Computed values

Q: What does optB88-vdW//rev-vdW-DF2 give for the reaction Co(iPr-amd)2(g) + 2 SiH2Cl2(g) → CoSi2(s) + 2 CH3CCH(g) + 4 CH3CN(g) + C2H4(g) + 5 H2(g) + 4 HCl(g) (iPr-amd: N,N'-diisopropylacetamidinate) (remark: this method missed its lab check, putting depositions too far uphill)?
A: The ΔE_elec of reaction is 11.99 eV, the ΔrG at 200 °C, pi = 1 bar for every gas is 1.09 eV, the ΔrG at 300 °C, pi = 1 bar for every gas is -0.82 eV and the ΔrG at 400 °C, pi = 1 bar for every gas is -2.73 eV.

Task: estimate the r2SCAN+rVV10//rev-vdW-DF2 result for the reaction 26 NiSi(s) + Ni(dmap)2(g) → 27/2 Ni2Si(s) + 1/2 Si3N4(s) + SiO2(s) + 10 SiC(s) + 12 H2(g) (dmap: 1-dimethylamino-2-propoxide) (remark: this method missed its lab check, putting depositions too far uphill).
Answer: ΔE_elec of reaction -8.99 eV, ΔrG at 200 °C, pi = 1 bar for every gas -17.53 eV, ΔrG at 300 °C, pi = 1 bar for every gas -18.79 eV and ΔrG at 400 °C, pi = 1 bar for every gas -20.03 eV

Task: estimate the RPBE//rev-vdW-DF2 result for the reaction Ru(cod)(CO)3(g) + 19 N2O(g) → Ru(s) + 11 CO2(g) + 6 H2(g) + 19 N2(g) (cod: 1,5-cyclooctadiene) (remark: this method missed its lab check, putting depositions too far uphill).
Answer: ΔE_elec of reaction -45.59 eV, ΔrG at 200 °C, pi = 1 bar for every gas -58.18 eV, ΔrG at 300 °C, pi = 1 bar for every gas -60.39 eV and ΔrG at 400 °C, pi = 1 bar for every gas -62.66 eV

Task: estimate the r2SCAN+rVV10//rev-vdW-DF2 result for the reaction Co(iPr-amd)2(g) → Co(s) + HiPr-amd(g) + CH3CCH(g) + 2 CH3CN(g) + 1/2 C2H4(g) + 2 H2(g) (HiPr-amd: N,N'-diisopropylacetamidine, iPr-amd: N,N'-diisopropylacetamidinate) (remark: this method missed its lab check, putting depositions too far uphill).
Answer: ΔE_elec of reaction 5.31 eV, ΔrG at 200 °C, pi = 1 bar for every gas 0.36 eV, ΔrG at 300 °C, pi = 1 bar for every gas -0.52 eV and ΔrG at 400 °C, pi = 1 bar for every gas -1.39 eV

Q: What does optB88-vdW//rev-vdW-DF2 give for the reaction 2 CoCp(CO)2(g) + 9 AlH3(N(CH3)3)(g) → Co2Al9(s) + 2 CpH(g) + 9 N(CH3)3(g) + 4 CO(g) + 25/2 H2(g) (remark: this method missed its lab check, putting depositions too far uphill)?
A: The ΔE_elec of reaction is 1.52 eV, the ΔrG at 200 °C, pi = 1 bar for every gas is -8.77 eV, the ΔrG at 300 °C, pi = 1 bar for every gas is -10.78 eV and the ΔrG at 400 °C, pi = 1 bar for every gas is -12.79 eV.

Q: What does optB88-vdW//rev-vdW-DF2 give for the reaction MoH2Cp2(g) + 4 CH3CH2OH(g) → Mo(s) + 4 CH3CHO(g) + 5 C2H4(g) (remark: this method missed its lab check, putting depositions too far uphill)?
A: The ΔE_elec of reaction is 3.16 eV, the ΔrG at 200 °C, pi = 1 bar for every gas is -0.69 eV, the ΔrG at 300 °C, pi = 1 bar for every gas is -1.40 eV and the ΔrG at 400 °C, pi = 1 bar for every gas is -2.10 eV.

Q: What does rev-vdW-DF2 give for the reaction Ir(EtCp)(CO)2(g) → Ir(s) + 19/20 cyclo[C(CHCH3)CHCHCHCH](g) + 2 CO(g) + 7/20 CH4(g) (remark: this method missed its lab check, putting depositions too far uphill)?
A: The ΔE_elec of reaction is 1.96 eV, the ΔrG at 200 °C, pi = 1 bar for every gas is 0.11 eV, the ΔrG at 300 °C, pi = 1 bar for every gas is -0.24 eV and the ΔrG at 400 °C, pi = 1 bar for every gas is -0.58 eV.

Task: estimate the r2SCAN+rVV10//rev-vdW-DF2 result for the reaction TaBr5(g) + 13/4 SiHCl3(g) + 13/4 H2(g) → TaSi2(s) + 5/4 SiBr4(g) + 39/4 HCl(g) (remark: this method missed its lab check, putting depositions too far uphill).
Answer: ΔE_elec of reaction 6.66 eV, ΔrG at 200 °C, pi = 1 bar for every gas 4.40 eV, ΔrG at 300 °C, pi = 1 bar for every gas 3.94 eV and ΔrG at 400 °C, pi = 1 bar for every gas 3.49 eV

Q: What does optB88-vdW//rev-vdW-DF2 give for the reaction Ni(acac)2(g) + 2 SiH3Cl(g) → NiSi2(s) + 2 CH3C(O)CHCCH2(g) + H2(g) + 2 HCl(g) + 2 H2O(g) (acac: acetylacetonate) (remark: this method missed its lab check, putting depositions too far uphill)?
A: The ΔE_elec of reaction is 3.97 eV, the ΔrG at 200 °C, pi = 1 bar for every gas is 0.82 eV, the ΔrG at 300 °C, pi = 1 bar for every gas is 0.20 eV and the ΔrG at 400 °C, pi = 1 bar for every gas is -0.42 eV.

Q: What does optB88-vdW//rev-vdW-DF2 give for the reaction 74/7 Ni2Si(s) + Ni(CO)4(g) → 5/7 Ni31Si12(s) + 2 SiO2(s) + 4 C(s) (remark: this method missed its lab check, putting depositions too far uphill)?
A: The ΔE_elec of reaction is -10.30 eV, the ΔrG at 200 °C, pi = 1 bar for every gas is -8.54 eV, the ΔrG at 300 °C, pi = 1 bar for every gas is -8.20 eV and the ΔrG at 400 °C, pi = 1 bar for every gas is -7.86 eV.

Q: What does rev-vdW-DF2 give for the reaction 9/2 Mo3Si(s) + Mo(PF3)6(g) → 17/4 Mo3P(s) + 7/4 MoP(s) + 9/2 SiF4(g) (remark: this method missed its lab check, putting depositions too far uphill)?
A: The ΔE_elec of reaction is -14.88 eV, the ΔrG at 200 °C, pi = 1 bar for every gas is -17.51 eV, the ΔrG at 300 °C, pi = 1 bar for every gas is -18.01 eV and the ΔrG at 400 °C, pi = 1 bar for every gas is -18.50 eV.

Q: What does RPBE//rev-vdW-DF2 give for the reaction 3 Ir(acac)(CO)2(g) + 10 SiH2I2(g) → Ir3Si5(s) + 3 CH3C(O)CHCCH2(g) + 5 SiI4(g) + 3/2 CO2(g) + 9/2 CO(g) + 10 H2(g) + 3/2 H2O(g) (acac: acetylacetonate) (remark: this method missed its lab check, putting depositions too far uphill)?
A: The ΔE_elec of reaction is 3.24 eV, the ΔrG at 200 °C, pi = 1 bar for every gas is -4.76 eV, the ΔrG at 300 °C, pi = 1 bar for every gas is -6.24 eV and the ΔrG at 400 °C, pi = 1 bar for every gas is -7.72 eV.